Simulation summary

According to LDA, MgTe5Y4(001) (I4/m) (9.1 Å thick film) has an E_vac − EF of 3.0 eV.
According to PBEsol, Si2CGe (C2/m) has a theoretical E_gap of 0.0 eV.
At the r2SCAN level, vanadium substituting for Sn in a sheet of S6Sn2Ti (doped with 25% vanadium) shows a total spin moment ms of the cell of 1 μB and a maximum site-projected spin moment of 1.044 μB.
At the r²SCAN+D3(BJ)-ATM+SOC level, TaTi3(100) (Imm2) (4.2 Å thick film) shows an E_vac − EF of 3.5 eV.